Calculated properties

Task: estimate the r2SCAN result for MnTiF6 in Fm-3m (+2% uniaxial strain along [111], other dimensions held).
Answer: net moment 0.62 μB/atom

Q: What does PBEsol give for hcp Ir in P63/mmc, #194 (remark: doubtful)?
A: The mean Fermi velocity is 5.381 10⁵ m/s.

Q: What does rev-vdW-DF2 give for ZrNbGe2Sb2 in P4mm (-3% biaxial strain in the (001) plane, other dimensions held)?
A: The density of states within about 0.2 eV of the Fermi level is 0.283 states/eV per atom, the energy relative to the unstrained cell is 31.22 meV/atom and the mean in-plane stress, positive in tension is -8.712 GPa.

Q: What does SG4 give for orthorhombic GaAl4N5 in Imm2, #44 (+1% [100] uniaxial strain)?
A: The energy relative to the unstrained cell is 0.936 meV/atom and the uniaxial stress, positive in tension is 2.911 GPa.

Q: What does PBEsol give for ScAg3As2O8 in C2/m (+1% uniaxial strain along [010]) (remark: doubtful)?
A: The mean electronic relative permittivity is 4.778 and the long-wavelength refractive index (mean over directions) is 2.186.

Q: What does PET-OMAD-S (machine-learned potential) give for Mg4TeS2Se in Pmm2?
A: The energy of formation is -1.19 eV/atom.

Q: What does PBEsol0+SOC give for rhombohedral LiSc2NbO6 in R3, #146 ((0001) plane strained biaxially by +4.5%, remaining dimensions unchanged)?
A: The lowest optical phonon at the zone centre (negative if imaginary) is 137.8 cm⁻¹.

Q: What does rSCAN give for orthorhombic SnHg3Se2Te2 in Fmm2, #42?
A: The density of states within about 0.2 eV of the Fermi level is 0.322 states/eV per atom.

Q: What does rVV10 give for trigonal Hf2PtS2Se4 in P3m1, #156?
A: The density is 7.292 g/cm³, the mean distance to the nearest neighbour is 2.602 Å, the lattice constant a is 3.738 Å, the lattice constant c is 17.54 Å and the mean distance from the Hf site to its 6 nearest neighbours is 2.667 Å.

Q: What does HSEsol give for rhombohedral Cu2MoBr6 in R-3, #148 ((0001) in-plane biaxial strain of +2.4%)?
A: The largest spin moment on one atom is 1.730 μB.

Task: estimate the PBEsol result for orthorhombic RuNiGaMg in Pmmm, #47.
Answer: bulk modulus 159 GPa

Q: What does r2SCAN give for monoclinic Ag2HgSiSe3Te in Cm, #8 ((001) in-plane biaxial strain of -0.75%)?
A: The lattice constant a is 8.469 Å, the lattice constant b is 8.311 Å, the lattice constant c is 7.392 Å, the density is 6.219 g/cm³, the mean distance to the nearest neighbour is 2.460 Å and the shortest distance from Se to its first shell of neighbours is 2.282 Å.